1. MnFe2NiB2 (Fmm2): r2SCAN meta-GGA density 7.42 g cm⁻³, E$_{coh}$ per atom 5.19 eV atom⁻¹, density of states at the Fermi level 0.528 per eV per atom
2. cubic CdSe (F$\bar{4}$3m): r2SCAN+rVV10 density 5.60 g cm⁻³, signed distance to the hull of all other phases (positive above) -376 meV/atom, E$_{coh}$ per atom 2.74 eV atom⁻¹ [measured: density 5.67 g/cm³ (zincblende); CdSe (P63mc): cohesive energy 108.8 kcal/mol (atomization energy per formula unit)]
3. Mn2SbF (P4/mmm): r2SCAN+rVV10 density 5.73 g cm⁻³, E$_{coh}$ per atom 3.68 eV atom⁻¹, density of states at the Fermi level 0.128 per eV per atom
4. BaCu$_{2}$O$_{2}$ (Pna2$_{1}$): r2SCAN meta-GGA density 5.13 g cm⁻³, E$_{coh}$ per atom 4.50 eV atom⁻¹
5. CrOF (P3m1): r2SCAN+rVV10 density 4.31 g cm⁻³, signed distance to the hull of all other phases (positive above) 197 meV/atom, E$_{coh}$ per atom 5.07 eV atom⁻¹
6. ClCu (P4$_{2}$/m): r2SCAN+rVV10 density 4.28 g cm⁻³, E$_{coh}$ per atom 3.26 eV atom⁻¹ [measured: ClCu (F-43m): density 4139 kg/m³, or 4.139 g/cm³, cohesive energy 596 kJ/mol (heats of formation)]
7. Hf2SnS6 (P-3m1): DFT (PBE) density 4.60 g cm⁻³, signed distance to the hull of all other phases (positive above) 1 meV/atom, E$_{coh}$ per atom 4.99 eV atom⁻¹
8. Cs2NaGdCl6 (Fm-3m): DFT (PBE) density 3.32 g cm⁻³, signed distance to the hull of all other phases (positive above) -17 meV/atom, E$_{coh}$ per atom 3.66 eV atom⁻¹ [measured: density 3.52 g/cm³]